Simulation summary

α-alumina, complex of a Ca dopant on an Al site and an O vacancy, charge -1, atom: Al with 5 O at 1.85 to 2.02 Å, 1.8 Å from the defect by DFT (r2SCAN) (remark: the vacancy's electrons may be shared out unevenly) -> net Bader charge on Al in the ground state 1.38 e, Al Bader charge variation ΔQ with respect to the perfect lattice -1.13 e
AlN(0001) with 0.75 F per top-layer Al atom, surface Al atom (bonded to F and 3 N; 1.7 Å below the adsorbate-free surface's top heavy atom; one of 2 alike) beside reacted InMe3 (split into C2H6In (on Al and F) and CH3 (on Al)), 1.00 nm⁻² coverage by r2SCAN on r2SCAN+rVV10 geometries (remark: the slab has an unscreened polarization field; other products may be lower) -> net Bader charge of the aluminum atom in the ground state 2.43 e, Bader charge on Al in the core-hole state, including the charge of the hole 2.79 e, CLS_max − CLS_min for Al 2p3/2 over like atoms (initial state) 0.11 eV